Zr3Ni8Al (Cm), Sc substituting for Zr (next to 1 Al, 12 Ni and 3 Zr), 1 in 9 by r2SCAN meta-GGA -> unit-cell parameter a 8.353 Å, length of lattice vector b 4.823 Å, c lattice constant 8.367 Å, mean dopant-site bond length (CN = 16) 2.881 Å, atomic volume change ΔΩ/Ω0 -0.272 %
CaIrFeGe2 (I-4m2), Zn substituting for Fe, 1 in 5 by r2SCAN meta-GGA -> unit-cell parameter a 4.072 Å, c lattice constant 10.67 Å, mean dopant-site bond length (CN = 4) 2.490 Å, atomic volume change ΔΩ/Ω0 0.617 %